{"compound": "short-circuited TiN(111)/wz-AlN(0001)/TiN(111) heterostructure with each electrode terminated by its N plane", "system": "8 cation planes thick, rock-salt TiN strained to fit the film, abrupt single-domain model", "method": "r2SCAN+rVV10", "remark": "the same calculation in HSE06 missed its lab check; an electrode reconstructed; sensitive to the k-mesh", "EC − EF at the interface that the polarisation points away from [eV]": 2.73, "electron barrier height for polarization directed toward the interface [eV]": 3.14, "depth of the valence-band maximum below the electrode Fermi level (P away from the interface) [eV]": 2.21, "Φp (P pointing toward the interface) [eV]": 1.80}
{"compound": "ferroelectric Pca2_1 ZrO2(001) film sandwiched between Cu(111) electrodes under short-circuit conditions", "system": "8 cation planes thick, fcc Cu strained to fit the film, abrupt single-domain model, polarization counted from cubic fluorite", "method": "LDA on r2SCAN+rVV10 geometries", "remark": "the same calculation in HSE06 missed its lab check", "EC − EF at the interface that the polarisation points away from [eV]": 1.67, "electron barrier height for polarization directed toward the interface [eV]": 1.94, "depth of the valence-band maximum below the electrode Fermi level (P away from the interface) [eV]": 2.13, "Φp (P pointing toward the interface) [eV]": 1.86}
{"compound": "a shorted capacitor of polar (Pca21) HfO2 (111) between N-ended VN(111) electrodes", "system": "6 cation planes thick, rock-salt VN strained to fit the film, abrupt single-domain model, polarization counted from cubic fluorite", "method": "PBEsol with a finer k-mesh on r2SCAN+rVV10 geometries", "remark": "the same calculation in HSE06 missed its lab check; the electrode is strained by up to 7.3%; an electrode reconstructed; sensitive to the k-mesh; sensitive to spin", "EC − EF at the interface that the polarisation points away from [eV]": 1.42, "electron barrier height for polarization directed toward the interface [eV]": 1.60, "depth of the valence-band maximum below the electrode Fermi level (P away from the interface) [eV]": 2.96, "Φp (P pointing toward the interface) [eV]": 2.78}
{"compound": "ferroelectric Pca2_1 HfO2(001) film sandwiched between Ir(111) electrodes under short-circuit conditions", "system": "8 cation planes thick, fcc Ir strained to fit the film, abrupt single-domain model, polarization counted from cubic fluorite", "method": "HSE06 band edges on the r2SCAN+rVV10 line-up", "remark": "this method missed its lab check; the electrode is strained by up to 6.4%", "EC − EF at the interface that the polarisation points away from [eV]": 3.32, "electron barrier height for polarization directed toward the interface [eV]": 3.36, "depth of the valence-band maximum below the electrode Fermi level (P away from the interface) [eV]": 2.82, "Φp (P pointing toward the interface) [eV]": 2.78}
{"compound": "SrRuO3/t-PbTiO3 (P4mm)/SrRuO3 (001) junction with SrO-terminated electrodes at zero bias (short circuit)", "system": "17 cation planes thick, ending in TiO2, cubic perovskite SrRuO3 strained to fit the film, abrupt single-domain model", "method": "LDA on r2SCAN+rVV10 geometries", "remark": "the same calculation in HSE06 missed its lab check; sensitive to spin; carriers spilled into the film in r2SCAN+rVV10, so barriers and fields reflect a pinned band edge, not the interface", "EC − EF at the interface that the polarisation points away from [eV]": 1.08, "electron barrier height for polarization directed toward the interface [eV]": -0.18, "depth of the valence-band maximum below the electrode Fermi level (P away from the interface) [eV]": 0.44, "Φp (P pointing toward the interface) [eV]": 1.70}
{"compound": "a shorted capacitor of polar (Pca21) Hf0.5Zr0.5O2 (001) between W(110) electrodes", "system": "8 cation planes thick, ordered alloy, bcc W strained to fit the film, abrupt single-domain model, polarization counted from cubic fluorite, with 1/2 N added for each outermost cation at its top interface, polarized toward the top interface", "method": "TASK on r2SCAN+rVV10 geometries", "remark": "the same calculation in HSE06 missed its lab check", "EC − EF at the interface that the polarisation points away from [eV]": 1.93, "electron barrier height for polarization directed toward the interface [eV]": 2.21, "depth of the valence-band maximum below the electrode Fermi level (P away from the interface) [eV]": 3.41, "Φp (P pointing toward the interface) [eV]": 3.14}
{"compound": "ferroelectric Pca2_1 ZrO2(001) film sandwiched between W(110) electrodes under short-circuit conditions", "system": "6 cation planes thick, bcc W strained to fit the film, abrupt single-domain model, polarization counted from cubic fluorite", "method": "TASK on r2SCAN+rVV10 geometries", "remark": "the same calculation in HSE06 missed its lab check; the film is so thin that its interfaces distort its middle", "EC − EF at the interface that the polarisation points away from [eV]": 1.88, "electron barrier height for polarization directed toward the interface [eV]": 2.07, "depth of the valence-band maximum below the electrode Fermi level (P away from the interface) [eV]": 3.28, "Φp (P pointing toward the interface) [eV]": 3.09}
{"compound": "shorted GaN thin-film capacitor (wurtzite structure, (0001) orientation) with TiB2(0001) electrodes terminated by boron", "system": "8 cation planes thick, AlB2-type TiB2 strained to fit the film, abrupt single-domain model", "method": "RPBE on r2SCAN+rVV10 geometries", "remark": "the same calculation in HSE06 missed its lab check; the electrode is strained by up to 5.2%; carriers spilled into the film in r2SCAN+rVV10, so barriers and fields reflect a pinned band edge, not the interface; in GaN, electron barriers came out too high and hole barriers too low", "EC − EF at the interface that the polarisation points away from [eV]": -0.18, "electron barrier height for polarization directed toward the interface [eV]": 1.18, "depth of the valence-band maximum below the electrode Fermi level (P away from the interface) [eV]": 2.16, "Φp (P pointing toward the interface) [eV]": 0.80}
{"compound": "short-circuited HfN(111)/wz-AlN(0001)/HfN(111) heterostructure with each electrode terminated by its Hf plane", "system": "8 cation planes thick, rock-salt HfN strained to fit the film, abrupt single-domain model", "method": "HSE06 band edges on the r2SCAN+rVV10 line-up", "remark": "this method missed its lab check", "EC − EF at the interface that the polarisation points away from [eV]": 0.75, "electron barrier height for polarization directed toward the interface [eV]": 2.39, "depth of the valence-band maximum below the electrode Fermi level (P away from the interface) [eV]": 4.96, "Φp (P pointing toward the interface) [eV]": 3.32}
{"compound": "a shorted capacitor of tetragonal (P4mm) BaTiO3 (001) between TiN(001) electrodes", "system": "17 cation planes thick, ending in TiO2, rock-salt TiN strained to fit the film, abrupt single-domain model", "method": "LDA on r2SCAN+rVV10 geometries", "remark": "the same calculation in HSE06 missed its lab check; the electrode is strained by up to 6.1%; carriers spilled into the film in r2SCAN+rVV10, so barriers and fields reflect a pinned band edge, not the interface", "EC − EF at the interface that the polarisation points away from [eV]": -0.09, "electron barrier height for polarization directed toward the interface [eV]": -0.28, "depth of the valence-band maximum below the electrode Fermi level (P away from the interface) [eV]": 1.86, "Φp (P pointing toward the interface) [eV]": 2.04}
{"compound": "short-circuited TiN(111)/wz-Al0.67Sc0.33N(0001)/TiN(111) heterostructure with each electrode terminated by its Ti plane", "system": "8 cation planes thick, ordered alloy with zigzag chains of the rarer cation, rock-salt TiN strained to fit the film, abrupt single-domain model, with 2/3 N added for each outermost cation at its top interface, polarized away from the top interface", "method": "LDA on r2SCAN+rVV10 geometries", "remark": "the same calculation in HSE06 missed its lab check; the electrode is strained by up to 5.6%; an electrode reconstructed", "EC − EF at the interface that the polarisation points away from [eV]": 1.60, "electron barrier height for polarization directed toward the interface [eV]": 1.35, "depth of the valence-band maximum below the electrode Fermi level (P away from the interface) [eV]": 1.22, "Φp (P pointing toward the interface) [eV]": 1.47}
{"compound": "short-circuited NbN(111)/wz-GaN(0001)/NbN(111) heterostructure with each electrode terminated by its Nb plane", "system": "8 cation planes thick, rock-salt NbN strained to fit the film, single domain", "method": "RPBE on r2SCAN+rVV10 geometries", "remark": "the same calculation in HSE06 missed its lab check; an interface reacted; a band edge is near the Fermi level in r2SCAN+rVV10, so carriers may spill into the film; in GaN, electron barriers came out too high and hole barriers too low", "EC − EF at the interface that the polarisation points away from [eV]": 0.51, "electron barrier height for polarization directed toward the interface [eV]": 0.01, "depth of the valence-band maximum below the electrode Fermi level (P away from the interface) [eV]": 1.53, "Φp (P pointing toward the interface) [eV]": 2.02}
{"compound": "short-circuited TiN(111)/Pca2_1-HfO2(001)/TiN(111) heterostructure with each electrode terminated by its Ti plane", "system": "8 cation planes thick, rock-salt TiN strained to fit the film, abrupt single-domain model, polarization counted from cubic fluorite", "method": "TASK on r2SCAN+rVV10 geometries", "remark": "the same calculation in HSE06 missed its lab check", "EC − EF at the interface that the polarisation points away from [eV]": 1.58, "electron barrier height for polarization directed toward the interface [eV]": 1.56, "depth of the valence-band maximum below the electrode Fermi level (P away from the interface) [eV]": 4.27, "Φp (P pointing toward the interface) [eV]": 4.29}
{"compound": "ferroelectric t-PbTiO3(001) (P4mm) between (001)-oriented rhodium plates with no voltage across them", "system": "17 cation planes thick, ending in PbO, fcc Rh strained to fit the film, abrupt single-domain model", "method": "HSE06 band edges on the r2SCAN+rVV10 line-up", "remark": "this method missed its lab check", "EC − EF at the interface that the polarisation points away from [eV]": 1.50, "electron barrier height for polarization directed toward the interface [eV]": 1.27, "depth of the valence-band maximum below the electrode Fermi level (P away from the interface) [eV]": 1.45, "Φp (P pointing toward the interface) [eV]": 1.68}
{"compound": "a shorted capacitor of polar (Pca21) Hf0.5Zr0.5O2 (111) between Ru(0001) electrodes", "system": "6 cation planes thick, ordered alloy, hcp Ru strained to fit the film, abrupt single-domain model, polarization counted from cubic fluorite, with 1 O added for each outermost cation at its top interface, polarized toward the top interface", "method": "TASK on r2SCAN+rVV10 geometries", "remark": "the same calculation in HSE06 missed its lab check", "EC − EF at the interface that the polarisation points away from [eV]": 2.25, "electron barrier height for polarization directed toward the interface [eV]": 3.13, "depth of the valence-band maximum below the electrode Fermi level (P away from the interface) [eV]": 3.08, "Φp (P pointing toward the interface) [eV]": 2.20}
{"compound": "ferroelectric t-BaTiO3(001) (P4mm) between (001)-oriented platinum plates with no voltage across them", "system": "16 cation planes thick, ending in TiO2 below and BaO above, fcc Pt strained to fit the film, abrupt single-domain model, polarized toward the top interface, reached by spontaneous reversal from the opposite polarity", "method": "TASK on r2SCAN+rVV10 geometries", "remark": "the same calculation in HSE06 missed its lab check", "EC − EF at the interface that the polarisation points away from [eV]": 0.58, "electron barrier height for polarization directed toward the interface [eV]": 1.29, "depth of the valence-band maximum below the electrode Fermi level (P away from the interface) [eV]": 2.06, "Φp (P pointing toward the interface) [eV]": 1.35}